Computed values

Formula, Space group, Theory, Remark, Magnetic moment per atom [μB/atom]
RbCu3O4, P4/mmm, r2SCAN, -, 0.00
LiMg2InTe4, I-42m, r2SCAN+rVV10, -, 0.00
europium silicide Eu2Si, Pnma, r2SCAN, -, 4.67
thorium monoantimonide (ThSb), Pm-3m, PBE, -, 0.00
YbMg2B6, P6/mmm, r2SCAN, -, 0.02
copper molybdenum oxide Cu2MoO5, Cm, r2SCAN, -, 0.00
BrCuF3Tl2, Aea2, r2SCAN, the magnetic order is undecided, 0.00
cerium beryllium silicide Ce3BeSi5, P-62m, PBE, -, 0.00
magnesium beryllium telluride MgBeTe2, I-42d, r2SCAN+rVV10, -, 0.00
dysprosium scandium sulfide DyScS3, R32, r2SCAN, 4f moments left out, 0.00
sodium osmium vanadium oxide Na2OsVO6, R3, r2SCAN+U, the magnetic order is undecided, 0.30
Hg3STe2, C2, r2SCAN+rVV10, -, 0.00
ytterbium oxybromide (YbOBr), Pmmn, r2SCAN+D4, the magnetic order is undecided, 0.33
lithium lutetium arsenide Li3Lu2As3, R-3m, r2SCAN+rVV10, -, 0.00
palladium chloride (PdCl2), C2/m, r2SCAN, -, 0.00
potassium cobalt sulfide KCo4S4, Cmmm, r2SCAN, -, 0.56